First-principles data

Within HSE06 ΔSCF, an O atom (bonded to 3 Hf at 2.08 to 2.21 Å; 2.4 Å from the defect's centre; 1.6 Å into the amorphous HfO2 from the interface) at an O vacancy (charge 0; 1.1 Å into the amorphous HfO2 from the interface) in a stack of a-HfO2/a-InGa3Zn2O8 stack (remark: atoms' shifts narrowly missed their lab check; one small model of the interface) is found to have an O 1s XPS peak shift toward higher binding energy from the average position inside the amorphous HfO2 before the defect is introduced of 0.03 eV.

Within HSE06 ΔSCF on r2SCAN geometries, an O atom (of a hydroxyl; neighbours Ga at 1.81 Å (which has 4 O), Ga at 2.06 Å (4 O); H at 0.981 Å; 0.98 Å from the defect) at interstitial H (charge -1; as a hydroxyl; nearest metals Ga at 2.4 Å, Ga at 2.5 Å, Ga at 2.7 Å, Ga at 2.8 Å and In at 3.2 Å) in a-InGaO (In:Ga = 1:2) (remark: a learned potential made the glass; it may ionize in a larger cell; metals trap two of the electrons, and in HSE06 such forms are almost never as stable as charge +1; without the cell's charged background, about 0.2 eV higher per unit of positive charge) is found to have a core-electron binding energy shift ΔCEBE of O 1s from the O mean in the defect-free film of 0.51 eV.

Within LAK ΔSCF on r2SCAN geometries, an O atom (neighbours Ga at 1.80 Å (which has 4 O), Ga at 1.89 Å (3 O), Zn at 1.93 Å (4 O); 2.68 Å from the defect) at interstitial H (charge -1; as H on metal; nearest metals Ga at 1.6 Å, Ga at 3.3 Å, Ga at 3.4 Å, Ga at 3.5 Å and Ga at 3.5 Å) in a-GaZnO (Ga:Zn = 2:1) (remark: not checked against measurements; a learned potential made the glass; usually not the lowest form at this charge; without the cell's charged background, about 0.2 eV higher per unit of positive charge) is found to have a core-electron binding energy shift ΔCEBE of O 1s from the O mean in the defect-free film of 0.07 eV.

Within PBEsol ΔSCF on r2SCAN geometries, an O atom (bonded to 1 Si at 1.69 Å, 1 Al at 1.84 Å and 1 Ta at 2.23 Å; bonded to the added Si; 2.1 Å into the amorphous Al2O3 from the electrode's outer plane) at Si on Al's site (2.9 Å into the amorphous Al2O3 from the electrode's outer plane) in a stack of metal-insulator-metal stack (amorphous Al2O3, TaN(001) electrodes, O excess of 4.8 atoms/nm²) (remark: atoms' shifts narrowly missed their lab check; one small model of the interface; the stack has a lower, rebuilt form) is found to have a change in the same atom's O 1s binding energy on introducing the defect of 0.86 eV, an initial-state contribution to the O 1s core-level shift relative to the same atom without the defect of 0.67 eV and an O 1s ΔBE, final-state part (with defect minus without, same atom) of 0.19 eV.

Within PBEsol ΔSCF on r2SCAN geometries, an O atom (bonded to 3 Hf at 2.03 to 2.29 Å; 3.3 Å from the defect's centre; 4.4 Å into the amorphous HfO2 from the electrode's outer plane) at interstitial O (1.8 Å into the amorphous HfO2 from the electrode's outer plane) in a stack of Ti3AlC(001)–amorphous HfO2–Ti3AlC(001) junction (remark: atoms' shifts narrowly missed their lab check; one small model of the interface; the stack's own moments are left out; the shift's zero is unsure by a few tenths of an eV) is found to have a ΔBE(O 1s) vs. the defect-free a-HfO2 average at 3–5.5 Å from the metal of 0.19 eV, an initial-state contribution to the O 1s core-level shift relative to the average line 3 to 5.5 Å from the metal in defect-free amorphous HfO2 of 0.24 eV and a final-state contribution to the O 1s core-level shift relative to the average line 3 to 5.5 Å from the metal in defect-free amorphous HfO2 of -0.05 eV.

Within LAK ΔSCF on r2SCAN geometries, an O atom (of a hydroxyl; neighbours Ga at 1.92 Å (which has 5 O), Ga at 2.17 Å (5 O); H at 0.970 Å; 0.97 Å from the defect) at interstitial H (charge -1; as a hydroxyl; nearest metals Ga at 2.3 Å, Ga at 2.3 Å, Zn at 3.0 Å, Ga at 3.0 Å and Ga at 3.1 Å) in amorphous Ga-Zn oxide (Ga:Zn = 5:1) (remark: a learned potential made the glass; the structure isn't a minimum in HSE06; metals trap two of the electrons; without the cell's charged background, about 0.2 eV higher per unit of positive charge) is found to have a core-electron binding energy shift ΔCEBE of O 1s from the O mean in the defect-free film of -0.02 eV.

Within r2SCAN ΔSCF on r2SCAN+rVV10 geometries, an O atom (in C2H5O; bonded to C, and to 2 Y of the surface) of reacted EtOH (split into C2H5O (on Y) and H (on O)) on clean (111) facet of bixbyite-structured Y2O3 (surface coverage 0.52 nm⁻²) (remark: not checked against measurements; other products may be lower) is found to have a ΔBE of O 1s vs. O bonded to H and C in gas-phase C2H5OH of -3.31 eV, an initial-state part of the O 1s shift (relative to O bonded to H and C in gaseous EtOH) of -0.82 eV and a final-state (screening) part of the O 1s shift (relative to O bonded to H and C in gaseous EtOH) of -2.49 eV.

Within r2SCAN ΔSCF on HSE06 geometries, an O atom (bonded to 3 Si at 1.76 to 1.79 Å; 4.5 Å from the defect's centre; 5.4 Å into the amorphous SiO2 from the interface at the Si face (0001) of 4H-SiC) at an O vacancy (charge +2; 2.3 Å into the amorphous SiO2 from the interface at the C face (000-1) of 4H-SiC) in a stack of 4H-SiC with a nitrided SiO2 dielectric on its polar faces (remark: atoms' shifts narrowly missed their lab check; one small model of the interface; not converged with the cell's size) is found to have an O 1s XPS peak shift toward higher binding energy from the average position inside the amorphous SiO2 before the defect is introduced of 3.34 eV.

An O atom (bonded to 4 Al at 1.77 to 2.14 Å; 2.0 Å from the defect's centre; 2.6 Å into the amorphous Al2O3 from the interface at the C face (000-1) of 4H-SiC) at an O vacancy (charge 0; 2.1 Å into the amorphous Al2O3 from the interface at the C face (000-1) of 4H-SiC) in a stack of heterostructure of Al2O3 on 4H-SiC with (0001) substrate orientation was studied in HSE06 ΔSCF (remark: atoms' shifts narrowly missed their lab check; one small model of the interface), where its change in the same atom's O 1s binding energy on introducing the defect equals 0.74 eV.

Within r2SCAN ΔSCF on HSE06 geometries, an O atom (bonded to 1 Si at 1.80 Å and 2 Hf at 2.03 to 2.12 Å; 3.4 Å from the defect's centre; at the interface) at an O vacancy (charge -2; 3.4 Å into the monoclinic HfO2 from the interface) in a stack of HfO2 (monoclinic, (001) orientation) on SiO2 (amorphous) (remark: atoms' shifts narrowly missed their lab check; one small model of the interface) is found to have an O 1s core-electron binding energy (CEBE) minus its mean inside the monoclinic HfO2 without the defect of -0.76 eV.

The O atom (of those within 4 Å) whose 1s level changes most at interstitial H (charge -1) in amorphous In-Ga-Zn oxide (In:Ga:Zn = 2:1:1) was studied in LAK ΔSCF on r2SCAN geometries (remark: not checked against measurements; a learned potential made the glass; without the cell's charged background, about 0.2 eV higher per unit of positive charge; some sites aren't minima in HSE06; some sites include a lasting rearrangement of the glass; most sites probably have a lower form), where its mean O 1s binding energy of 32 sites minus that of all O atoms in the defect-free film equals -0.40 eV, its O 1s binding energy minus its mean over O atoms in the defect-free film, lowest of 32 sites equals -0.99 eV, its O 1s core-level binding energy shift relative to the O average in the defect-free film (maximum over 32 sites) equals 0.54 eV and its ΔEB(O 1s) averaged over the 6 sites with a first coordination shell of 2 In and 1 Zn, measured from the mean O value in the film without defects equals -0.74 eV.

Within r2SCAN ΔSCF, an O atom (bonded to 3 Hf at 2.04 to 2.13 Å; 2.0 Å from the defect's centre; 3.5 Å into the amorphous HfO2 from the electrode's outer plane) at interstitial H (1.6 Å into the amorphous HfO2 from the electrode's outer plane) in a stack of TiN(001)–amorphous HfO2–TiN(001) junction (remark: atoms' shifts narrowly missed their lab check; one small model of the interface; the stack has a lower, rebuilt form; includes a wider rearrangement of the stack; atoms move off their sites; the shift's zero is unsure by a few tenths of an eV) is found to have a ΔBE(O 1s) vs. the defect-free a-HfO2 average at 3–5.5 Å from the metal of -0.32 eV.

An O atom (bonded to 1 Zn at 1.95 Å and 2 In at 2.01 to 2.06 Å; 5.6 Å from the defect's centre; 4.5 Å into the amorphous InGaZnO4 from the other interface) at an O vacancy (charge 0; 6.3 Å into the amorphous InGaZnO4 from the interface) in a stack of amorphous HfO2 on amorphous InGaZnO4 was studied in PBEsol ΔSCF on HSE06 geometries (remark: atoms' shifts narrowly missed their lab check; one small model of the interface; includes a wider rearrangement of the stack), where its change in the same atom's O 1s binding energy on introducing the defect equals -0.07 eV, its initial-state contribution to the O 1s core-level shift relative to the same atom without the defect equals -0.15 eV and its O 1s ΔBE, final-state part (with defect minus without, same atom) equals 0.08 eV.

An O atom (bonded to 3 Hf at 1.96 to 2.07 Å; 1.5 Å from the defect's centre; 2.2 Å into the amorphous HfO2 from the SiO2/HfO2 interface nearest the channel's upper face) at an O vacancy (charge +2; 1.6 Å into the amorphous HfO2 from the SiO2/HfO2 interface nearest the channel's upper face) in a stack of HfO2/SiO2 on Si(001) was studied in HSE06 ΔSCF (remark: atoms' shifts narrowly missed their lab check; one small model of the interface; includes a wider rearrangement of the stack; atoms move off their sites; the defect has rebonded away from its first site; a final state kept from drawing electrons into an empty level; includes this model's interface dipole; not converged with the cell's size), where its O 1s CLS vs. the average BE in the interior of the defect-free a-SiO2 layer atop the channel equals -0.83 eV.

Within LAK ΔSCF on r2SCAN geometries, an O atom (of a hydroxyl; neighbours In at 2.18 Å (which has 4 O), In at 2.24 Å (6 O), Ga at 2.24 Å (5 O); H at 0.976 Å; 0.98 Å from the defect) at interstitial H (charge -1; as a hydroxyl; nearest metals In at 2.4 Å, Ga at 2.6 Å, In at 2.8 Å, Ga at 3.1 Å and Ga at 3.3 Å) in a-InGaO (In:Ga = 1:1) (remark: a learned potential made the glass; metals trap two of the electrons, and in HSE06 such forms are almost never as stable as charge +1; without the cell's charged background, about 0.2 eV higher per unit of positive charge) is found to have a core-electron binding energy shift ΔCEBE of O 1s from the O mean in the defect-free film of 1.44 eV.

An O atom (bonded to C and Ti, and to Hf of the surface; one of 3 alike) of intact adsorbed Ti(OMe)4 on amorphous HfO2 with 6.7 OH per nm² (coverage 0.84 per nm²) was studied in r2SCAN ΔSCF on r2SCAN+rVV10 geometries (remark: not checked against measurements; one small patch, and a learned potential made the glass; a bond of the surface opens), where its core-level O 1s binding-energy shift (relative to O bonded to C and Ti in gaseous Ti(OMe)4) equals -0.88 eV, its initial-state part of the O 1s shift (relative to O bonded to C and Ti in gaseous Ti(OMe)4) equals 0.31 eV and its final-state (screening) part of the O 1s shift (relative to O bonded to C and Ti in gaseous Ti(OMe)4) equals -1.19 eV.

An O atom (bonded to N and Si of the surface) of adsorbed atomic O on (0001) face of beta-Si3N4 with surface densities of 6.0 nm⁻² F and 6.0 nm⁻² NH (surface coverage 0.67 nm⁻²) was studied in PBEsol ΔSCF on r2SCAN+rVV10 geometries (remark: not checked against measurements; a bond of the surface opens), where its O 1s binding energy shift relative to O bonded to 2 H in gas-phase H2O equals -2.12 eV.

A surface O atom (bonded to H and 2 La, and to Al of the adsorbate; 0.2 Å above the adsorbate-free surface's top heavy atom) beside the adsorbed product of the step O-H* + AlMe3 → O-AlMe2* + CH4 on hydroxylated hexagonal La2O3(0001), with 10.0 OH per nm² (coverage 0.83 per nm²) was studied in PBEsol ΔSCF on r2SCAN+rVV10 geometries (remark: its lab check passed, but had no case like this; one of several forms of this termination; the surface is metastable, as it has a lower form; the substrate's O line converged slowly; the product may have lower forms; a little less sure, as it converged slowly), where its O 1s CLS relative to the substrate component equals 3.08 eV.

An O atom (neighbours In at 2.05 Å (which has 5 O), In at 2.13 Å (4 O), In at 2.19 Å (5 O); 3.24 Å from the defect) at an O vacancy (charge 0; the missing O was bonded to 3 In and 1 Zn; nearest metals In at 2.0 Å, In at 2.1 Å, In at 2.5 Å, Zn at 2.8 Å and In at 3.0 Å) in a-InZnO (In:Zn = 2:1) was studied in LAK ΔSCF on r2SCAN geometries (remark: not checked against measurements; a learned potential made the glass; it may ionize in a larger cell), where its core-electron binding energy shift ΔCEBE of O 1s from the O mean in the defect-free film equals -0.49 eV.

Within r2SCAN ΔSCF on r2SCAN+rVV10 geometries, an O atom (in OH; bonded to H, and to Ga of the surface) of reacted H2O (split into OH (on Ga) and H (on N)) on bare, unpassivated (10-10) GaN (surface coverage 1.01 nm⁻²) (remark: not checked against measurements; other products may be lower) is found to have an O 1s binding energy shift relative to O bonded to 2 H in gas-phase H2O of -4.37 eV, an initial-state contribution to the O 1s core-level shift relative to O bonded to 2 H in gas-phase H2O of -1.12 eV and a final-state relaxation contribution to the O 1s chemical shift from oxygen bonded to 2 hydrogen atoms in the free H2O molecule of -3.25 eV.

The (Y_{Hf} + Sr_{Hf}) complex in hafnium zirconate in Pc, monoclinic (polar orthorhombic phase, Hf and Zr in alternate (001) planes, charge -1, atom: O with 1 O at 1.49 Å, 1 Zr at 2.14 Å, 1 Y at 2.24 Å and 1 Sr at 2.48 Å, 2.2 Å from the defect) was studied in HSE06 ΔSCF on r2SCAN geometries (remark: such values missed their lab check), where its O 1s binding energy shift with respect to the corresponding site in the pristine bulk equals 3.05 eV and its O 1s core-level binding energy shift relative to the average over O sites in the perfect crystal equals 2.81 eV.

An O atom (bonded to 2 Si at 1.62 to 1.65 Å with an angle of 137°; 2.3 Å from the defect's centre; 1.9 Å into the amorphous SiO2 from the interface) at a Si dangling bond (backed by three O) with added Br (charge 0; 2.9 Å into the amorphous SiO2 from the interface) in a stack of SiO2 layer on the (001) surface of silicon was studied in r2SCAN ΔSCF on HSE06 geometries (remark: atoms' shifts narrowly missed their lab check; one small model of the interface), where its O 1s XPS peak shift toward higher binding energy from the average position inside the amorphous SiO2 before the defect is introduced equals -0.36 eV.

Within r2SCAN ΔSCF on r2SCAN+rVV10 geometries, an O atom (in C6H5CoO; bonded to C, and to Cu of the surface) of the adsorbed product of the step CoCp(CO)2 → Co(C5H5)(CO)* + CO* on bare Cu(100) surface (surface coverage 0.99 nm⁻²) (remark: not checked against measurements; the product may have lower forms) is found to have a ΔEB(O 1s) + Φ(adsorbate-free surface), relative to gaseous (C5H5)Co(CO)2, O bonded to C of -2.98 eV, an initial-state part of the O 1s shift (relative to O bonded to C in gaseous CoCp(CO)2, after adding the adsorbate-free surface's work function) of 0.05 eV and a final-state (screening) part of the O 1s shift (relative to O bonded to C in gaseous CoCp(CO)2, after adding the adsorbate-free surface's work function) of -3.03 eV.

Within HSE06 ΔSCF on r2SCAN geometries, an O atom (neighbours Ga at 1.77 Å (which has 4 O), Ga at 1.78 Å (4 O); 2.34 Å from the defect) at interstitial H (charge -1; as H on metal; nearest metals In at 1.7 Å, Ga at 2.3 Å, Ga at 2.7 Å, Ga at 2.9 Å and Ga at 3.0 Å) in amorphous In-Ga oxide (In:Ga = 1:5) (remark: not checked against measurements; a learned potential made the glass; usually not the lowest form at this charge; includes a lasting rearrangement of the glass; without the cell's charged background, about 0.2 eV higher per unit of positive charge) is found to have a core-electron binding energy shift ΔCEBE of O 1s from the O mean in the defect-free film of -1.13 eV.